Within r²SCAN+rVV10, an isolated Nb adatom at a close-packed step edge of Pt(100) (remark: the adatom is metastable, as it's lower once it enters or rearranges the surface) is found to have an energy at the step's foot relative to the terrace of -0.426 eV.

one Pt adatom at the A step of Hf(0001), the step with a square microfacet was studied in r²SCAN+rVV10 (remark: the program warned about an electronic state; the slab's magnetism may be an artefact), where its energy at the step's foot relative to the terrace equals -0.673 eV.